DFT results

Ca2SnGeAs4 (space group I-4); DFT (PBEsol); lowest optical phonon frequency at Γ (imaginary shown as negative): 45.07 1/cm
tetragonal V-Pd-Al compound VPdAl2 (space group P4/mmm); vdW-DF2; basal-plane resistivity scaling figure of merit (ρ$_{0λ}$): 12.87 10⁻¹⁶ Ω m²; c-axis resistivity–mean free path product: 10.47 10⁻¹⁶ Ω m²
Ca$_4$SeTe$_3$ (space group #160); TASK (remark: doubtful); orientationally averaged effective hole mass (harmonic average): 2.152 m_e
Hg$_2$Cd$_4$SeTe$_5$ (space group #156); HSE06 hybrid DFT; calculated band-gap energy: 0.41 eV
ZnGa$_2$SiN$_4$ (space group #121), constrained to the ZnGa$_2$GeN$_4$ lattice; DFT (PBEsol); lowest optical phonon frequency at Γ (imaginary shown as negative): 175.8 1/cm; average high-frequency dielectric constant: 5.767; orientationally averaged refractive index in the long-wavelength limit: 2.401; optical birefringence (extraordinary minus ordinary): -0.004
Y2TiNbGe2 (space group P-4m2); DFT (PBEsol); mean atomic volume: 20.4 Å3/atom
KNaLi$_2$Be$_4$P$_4$ (space group #12); HSE12; calculated band-gap energy: 2.19 eV
calcium copper zinc boride (CaCu$_2$Zn$_2$B) (space group #123); HSE06 hybrid DFT; mean atomic volume: 15.4 Å3/atom
SiS (space group Cmc21), +2% biaxial strain in the (010) plane; DFT-LDA (remark: doubtful: the cell's symmetry or starting geometry may have kept it from a lower structure); density of states N(E) averaged over approximately E$_F$ ± 0.2 eV: 0.059 states/eV per atom; energy relative to the unstrained structure: 7.375 meV per atom; mean in-plane stress σ$_∥$ (positive = tensile): 2.316 GPa
intermetallic Zn$_3$Ga$_5$ (space group #166); r2SCAN meta-GGA; density of states N(E) averaged over approximately E$_F$ ± 0.2 eV: 0.309 states/eV per atom
Zr4S5Te3 (space group P3m1); rVV10 (remark: without LO-TO splitting); highest-frequency Γ mode without LO–TO splitting: 311 1/cm
Sr2Ca2Mg2P2BiSb (space group Cm); r2SCAN meta-GGA; crystal density: 3.986 g/cc; average nearest-neighbour interatomic distance: 2.810 Å; length of lattice vector a: 16.86 Å; unit cell dimension b: 4.444 Å; unit-cell edge length c: 7.746 Å; conventional unit cell angle β: 90.36 °
Cs$_2$SrCaI$_2$Br$_4$ (space group #139); r2SCAN meta-GGA (remark: doubtful); orientationally averaged effective hole mass (harmonic average): 1.343 m_e
ZnGa2S4 (space group C2/m); r2SCANh; calculated band-gap energy: 1.88 eV
LiYCl4 (space group C2/m), +2% uniaxial strain along [010]; HSE06+D3; mean atomic volume: 26.0 Å3/atom
Na$_2$KPdCl$_5$F (space group #8); r2SCAN+SOC; density of states N(E) averaged over approximately E$_F$ ± 0.2 eV: 0.238 states/eV per atom